Computed values

formula & case & theory & normal translational energy E$_n$ of C at time 4.13 fs [eV] & normal translational energy E$_n$ of C at time 8.68 fs [eV] & normal translational energy E$_n$ of C at time 13.15 fs [eV] & normal translational energy E$_n$ of C at time 19.85 fs [eV] & normal translational energy E$_n$ of C at time 27.96 fs [eV] & normal translational energy E$_n$ of C at time 39.42 fs [eV] \\
\hline
bare 4H-SiC(11-20) & recoil ejection of C from the surface, kick along the outward normal to the C atom, which has 3 C-Si bonds to the surface and is outermost, 1.07 nm² cell at 0 K, one trajectory after a recoil of 10.97 eV & r²SCAN molecular dynamics & 9.79 & 7.26 & 4.86 & 2.80 & 1.75 & 0.90 \\